Simulation summary

Q: What does RPBE//r2SCAN+rVV10 give for the reaction Ta-N-H* + TiCl4 → Ta-N-TiCl3* + HCl (next cycle's ligand exchange; following N-H* + TaCl5 → N-TaCl4* + HCl and then N-TaCl4* + NH3 → N-TaCl3(NH2)* + HCl and then N-TaCl3(NH2)* + NH3 → N-TaCl2(NH2)2* + HCl and then N-TaCl2(NH2)2* + NH3 → N-TaCl(NH2)3* + HCl and then N-TaCl(NH2)3* + NH3 → N-Ta(NH2)4* + HCl; the grafted Ta is bonded to one NH of the surface) on NH2/NH-terminated β-Si3N4(0001) (6.0 and 6.0 nm⁻², respectively) (lateral cell size 1.50 nm²) (remark: r2SCAN+rVV10 missed its lab check on barriers; a higher saddle may lie on the way; the saddle covers only a later part of the step)?
A: The activation barrier from the start of the path is 0.99 eV, the TS energy relative to isolated reactants is 0.41 eV and the overall energy barrier including desorption (largest rise from any state to a subsequent one) is 0.99 eV.

Task: estimate the r2SCAN+rVV10 result for the etch step F(g) → F (on the site's own Si), with the surface's Si-Si parted (the first reaction of F• near the Si-Ge dimer bond of (*GeF)(*Si)2SiF) on Si0.5Ge0.5(100) 2×1 with a single F bonded to each dimer atom (r(Si–F) 1.59 Å, r(Si–Si) 2.35 and 2.36 Å, r(Si–Ge) 2.47 Å in the initial state, 1.22 nm² cell) (remark: this method missed its lab check on barriers; a barrierless path may exist; a lower path may exist; another bond may react more easily; its electronic state is in doubt; one random arrangement of the alloy; semilocal DFT tends to lower or remove radicals' barriers; the etchant has already bound at the start; the saddle may be that of another motion).
Answer: forward activation barrier from an intermediate state 0.51 eV and transition state energy with respect to the separated reactants -2.79 eV

Task: estimate the rev-vdW-DF2//r2SCAN+rVV10 result for the etch step (*O)3SiBr + HCl(g) → (*O)2SiBrCl + *OH (HCl breaking the Si-O back bond) on single-silanol-terminated (101) surface of α-cristobalite SiO2 with a hydroxyl density of 4.9 nm⁻² (1.63 nm² slab model) (remark: r2SCAN+rVV10 missed its lab check on barriers).
Answer: activation energy Ea with respect to the adsorbed reactant state 1.72 eV

Task: estimate the r2SCAN+rVV10 result for the reaction H2Se(g) → SeH* + H* (dissociative adsorption; SeH goes to the Ga atom and H to the As atom) at two bonded surface atoms (bare Ga and bare As) on clean GaAs(110) (1.35 nm² cell) (remark: this method missed its lab check on barriers).
Answer: energy barrier measured from the adsorbed state 0.77 eV, ETS relative to separated reactants -0.11 eV and reverse activation barrier Ea(rev) 1.01 eV